First-principles data

compound, method, remark, "harmonic-oscillator adsorption free energy at 10 Pa, 200 °C [eV]", "harmonic-oscillator adsorption free energy at 10 Pa, 300 °C [eV]", "harmonic-oscillator adsorption free energy at 10 Pa, 400 °C [eV]"
Al(CH3CH(CH2)CH3)2F on the Al termination of Ni2Al3(10-11), rev-vdW-DF2, this method missed its lab check on binding energies, -0.72, -0.42, -0.13
adsorbed AlI on the Al-terminated ZrAl3(110) slab in the D0₂₃ structure, optB88-vdW//rev-vdW-DF2, the same calculation in rev-vdW-DF2 missed its lab check on binding energies, -0.71, -0.47, -0.23